Simulation summary

Gd in place of Ga at the 180° domain wall on (10-10) in wurtzite GaN (the zigzag inversion boundary IDB*, charge 0, one defect per 99 Å² of wall, wall moving held flat) was studied in PBEsol on r2SCAN+rVV10 geometries (remark: not checked against measurements), where its domain-wall step barrier through the defect, easier direction equals 3.223 eV, its barrier to the wall stepping through the defect in the less favourable direction equals 3.429 eV, its ΔE_barrier for the DW to pass the defect, overall, easier direction equals 3.425 eV, its overall barrier to wall passage through the defect, higher-barrier direction equals 3.446 eV and its domain-wall motion barrier without the defect, for the same wall area equals 3.305 eV.
Y_Hf at the 180° domain wall on (100) in polar orthorhombic Hf0.5Zr0.5O2 (space group Pca2_1) (tetragonal pattern unchanged across the wall, polar layers unshifted, cations ordered in alternating planes ⊥ c, charge q = -1, defect position (0, 0, 0) in nonpolar parent-cell coordinates, wall area 51 Å²/defect, non-crossing wall motion (each O stays in its own cation tetrahedron)) was studied in PBEsol on r2SCAN+rVV10 geometries (remark: not checked against measurements; the fixed cell favours places midway through a step; depends on the cell's width; uncorrected for its images' field, which can attract the wall), where its domain-wall step barrier through the defect, easier direction equals 0.077 eV, its barrier to the wall stepping through the defect in the less favourable direction equals 0.078 eV, its ΔE_barrier for the DW to pass the defect, overall, easier direction equals 0.348 eV and its overall barrier to wall passage through the defect, higher-barrier direction equals 0.375 eV.
wurtzite GaN with Mg on an Ga site and O on an N site, paired, at the 180° domain wall on (10-10) (IDB* (zigzag) domain wall, total defect charge q = 0, defect at x, y, z = (0.333, 0.667, 0) and (0.333, 0.667, -0.5) in the non-polar parent phase cell, one per 99 Å² of wall area, no bowing or kinks during wall motion) was studied in LDA on r2SCAN+rVV10 geometries (remark: not checked against measurements), where its domain-wall step barrier through the defect, easier direction equals 3.240 eV, its barrier to the wall stepping through the defect in the less favourable direction equals 3.262 eV, its ΔE_barrier for the DW to pass the defect, overall, easier direction equals 3.528 eV, its overall barrier to wall passage through the defect, higher-barrier direction equals 3.929 eV and its domain-wall motion barrier without the defect, for the same wall area equals 3.459 eV.
Within PBEsol on r2SCAN+rVV10 geometries, La in place of Hf paired with a vacancy of O at the 180° domain wall on (010) in polar orthorhombic (Pca21) HfO2 (with the tetragonal pattern reversed and the polar layers in register, which is locally Pbca, charge +1, defect at (0, 0, 0) and (0.25, -0.25, -0.25) of the non-polar parent's cell, 3-fold O site, one defect per 53 Å² of wall, wall moving with oxygen crossing the cation plane) (remark: not checked against measurements; the defect partly reverses its neighbours; the defect changes its form as the wall passes; a layer can be half reversed, so the wall's places are only nominal; the defect's form is only metastable; a lower path may be missing; a lower form on the path isn't counted; a well on the path isn't counted; uncorrected for its images' field, which can attract the wall) is found to have a domain-wall step barrier through the defect, easier direction of 0.989 eV and a barrier to the wall stepping through the defect in the less favourable direction of 1.221 eV.